Calculated properties

compound & system & theory & remark & result \\
\hline
a-InGaZnO$_{4}$ (cooling rate 270 K/ps) & O atom (bonded to 2 In and 1 Zn; 3.44 Å from the defect) at an O vacancy (charge +2; the missing O was bonded to 3 In; nearest metals In at 2.3 Å, In at 2.5 Å, In at 2.7 Å, In at 3.2 Å and Ga at 3.5 Å) & HSE06 on r2SCAN geometries & such values missed their lab check; a learned potential made the glass & nuclear quadrupole coupling constant C_Q of ¹⁷O 5.03 MHz \\
HfCl4 adsorbed on α-cristobalite SiO2(101) with 4.9 single silanols per nm² & coverage 0.61 per nm², intact & r2SCAN+rVV10 & this method missed its lab check & energy of adsorption, negative when adsorption is favorable -1.16 eV \\